First-principles data

aqueous-phase Si–N bond cleavage by H2O, assisted by H3PO4, at the Si(NH2)2-NH linkage of the ring Si(NH2)2NH(SiH2NH) (cluster model of silicon nitride), 1 M etchant, 3 more waters treated explicitly, associative channel by r2SCAN-D4/SMD//B3LYP-D4 (remark: this method missed its lab check; probably overstates the barrier, as another protonated group would leave first; another path, with a much lower barrier, may be taken instead; ωB97M-V's Si-N barriers are far below those from measured etch rates) => Gibbs energy barrier at 25 °C (largest rise from the reactants or any minimum reached first) 83.9 kJ/mol, log10 of the Eyring rate per bond in s⁻¹ (25 °C, 1 mol/L of etchant) -1.9
the aqueous cleavage of the Ge-O bond of GeCl2(OH)-OGeH3 (a cluster model of GeO2) by water, 3 further explicit waters, in pure water, associative path by r2SCAN-D4/SMD//B3LYP-D4 (remark: this method missed its lab check) => Gibbs energy barrier at 25 °C (largest rise from the reactants or any minimum reached first) 27.7 kJ/mol, log10 of the Eyring rate per bond in s⁻¹ (25 °C, in pure water) 7.9